First-principles data

When a surface Si atom (bonded to 3 Si, and to N of the adsorbate; 0.4 Å below the adsorbate-free surface's top heavy atom; one of 2 alike) beside intact adsorbed N2O on clean Si(100)-p(2×2) surface with asymmetric dimers (coverage 0.85 × 10¹⁴ cm⁻²) is calculated with r²SCAN+rVV10 (remark: at best metastable, as a reacted form is lower), the length of the shortest silicon–silicon bond is 2.33 Å, the upper end of the Si–Si bond-length range is 2.34 Å and the distance from surface Si to the bonded N atom of the adsorbate is 1.80 Å.